Computed values

r²SCAN predicts that CdBe4S2Se3 (space group No. 44) (uniaxial strain ∥ [010]: +3%) (remark: without LO-TO splitting) has a maximum zone-center phonon frequency (no LO-TO splitting) of 585 cm⁻¹.
r²SCAN predicts that ordered Na0.75Li0.25HSe (space group No. 1) has a lowest optical phonon frequency at Γ (imaginary shown as negative) of 43.16 cm⁻¹, a mean clamped-ion dielectric constant of 2.853 and a long-wavelength refractive index n_∞ averaged over polarisation directions of 1.689.
PET-MAD-S 1.6 (machine-learned potential) gives BaAu2InSn (space group No. 119) a Voigt–Reuss–Hill shear modulus of 20.62 GPa, a Young's modulus (Voigt–Reuss–Hill average) of 55.58 GPa, a c11 of 89.35 GPa, a c12 of 34.71 GPa, a c13 of 55.48 GPa and a c33 of 78.95 GPa.
GGA-PBEsol gives Rb2K3AuO2Te (space group No. 25) a heat of formation of -1.05 eV/atom.